DFT results

| compound | space group | method | remark | excess enthalpy over a mechanical mixture of Fm-3m MgK<sub>2</sub>ZnF<sub>6</sub> and Fm-3m MgK<sub>2</sub>ZnH<sub>6</sub> [meV/atom] |
|---|---|---|---|---|
| tetragonal MgK<sub>2</sub>ZnH<sub>4</sub>F<sub>2</sub> | #139 | PBEsol | doubtful: the cell and its end members may not have kept one structure | -4.180 |